Calculations on a surface Sr atom (bonded to 8 O; 0.2 Å below the surface's top heavy atom; one of 8 alike) of bare tetragonal SrTiO3(001), SrO-ended with r2SCAN+rVV10 (remark: the real surface's full reconstruction is left out) yield a Sr-O bond length (min) of 2.56 angstrom and a distance from Sr to its farthest bonded O neighbor of 2.76 angstrom.